## monoclinic Li2AlCoO4 in P2/m
N12 results
ΔHf: -2.10 eV atom⁻¹

## zircon-type scandium phosphate
PBEsol results
ΔHf: -3.02 eV atom⁻¹

## half-Heusler MgCuSb in F-43m
rSCAN results
ΔHf: -0.33 eV atom⁻¹

## monoclinic Co5Ir in C2/m
r²SCAN results
remark: doubtful
ΔHf: 0.01 eV atom⁻¹